HSE06+D3 predicts that Bi2OS2 (space group P4/nmm) (+2% biaxial strain in the (001) plane) (remark: without LO-TO splitting) has a highest phonon wavenumber at q = 0 (without LO–TO splitting) of 483 1/cm. HSE06 hybrid DFT gives SnSTe (space group C2/m) (+1.6% biaxial strain in the (100) plane) a theoretical band gap of 0.00 eV. DFT (PBEsol) predicts that Cu2SiO3 (space group Cmc21) has an atomic volume of 13.0 Å³ per atom. HISS gives Al2InBAs4 (space group P3m1) a theoretical minimum direct energy gap of 0.327 eV. GLLB-SC gives Pt2Ti2GeSi (space group R3m) (under uniaxial strain of -0.75% in the [0001] direction) a theoretical minimum direct energy gap of 1.818 eV. HSE06 hybrid DFT gives Li3Fr2Cl5 (space group C2/m) an atomic volume of 28.2 Å³ per atom. HSE06 hybrid DFT gives Ta2O5 (space group Cmmm) a formation enthalpy of -2.94 eV atom⁻¹. When Ta2O5 (phase not stated) is measured, the formation enthalpy is -2060 kJ/mol. PET-OMAD-S (machine-learned potential) predicts that ordered AlP0.6As0.4 (space group Imm2) (external pressure of 2 GPa) has an atomic volume of 20.9 Å³ per atom. DFT-LDA gives A15 SnZr3 (space group Pm-3n) a density of states N(E) averaged over approximately E_F ± 0.4 eV of 1.245 states/eV per atom. DFT (PBEsol) predicts that AlAg3Sr2 (space group Cm) (using the Sr2Zn3Al cell parameters) has a bulk resistivity at room temperature of 34.9 uOhm cm. BLYP predicts that MoBr3 (space group R-3c) (remark: not the ground state; doubtful: a missing or small moment may come from starting with too little spin, or none) has a net magnetization of 0.00 Bohr magnetons per atom. r2SCAN meta-GGA gives SnZn2La2 (space group Immm) a formation enthalpy of -0.53 eV atom⁻¹.